When body-centered tetragonal indium is calculated with PBE, the c-axis resistivity scaling figure of merit (ρ<sub>0λ</sub>) is 7.906 10⁻¹⁶ Ω m². We ran PBEsol on ordered Hf<sub>0.5</sub>Ti<sub>0.5</sub> (#187) (3 + 3 superlattice) and found that its c-axis resistivity scaling figure of merit (ρ<sub>0λ</sub>) is 20.52 10⁻¹⁶ Ω m². When AgPb (#123) (3 + 3 superlattice) is calculated with PBEsol, the c-axis resistivity scaling figure of merit (ρ<sub>0λ</sub>) is 15.85 10⁻¹⁶ Ω m². We ran PBEsol on VCr (P4/mmm) (3 + 3 superlattice) and found that its c-axis resistivity scaling figure of merit (ρ<sub>0λ</sub>) is 8.330 10⁻¹⁶ Ω m².